[BLYP] MgLaCu2 (P63/mmc), (10-10) surface, 11.9 Å film: density of states N(E) averaged over approximately EF ± 0.2 eV = 0.914 states/eV per atom
[HSE] orthorhombic Ga2BaSi2 (Cmcm, no. 63) (remark: doubtful: it includes the strain energy of another functional's geometry): heat of formation = -0.35 eV/atom
[DFT-LDA] monoclinic CaSb2O4 (C2/m, no. 12), 2D form, number of layers: 1: ionization energy = 5.18 eV
[DFT-LDA] tetragonal IrRuSrSi2 (I-4m2, no. 119), (100) face, 10.4 Å slab: electron work function = 4.21 eV